DFT results

Calculations on the Σ97 (5 5 12)[1-10] symmetric tilt grain boundary in bcc Mo with DFT-r2SCAN yield a shortest Mo-Mo contact of 2.46 Å.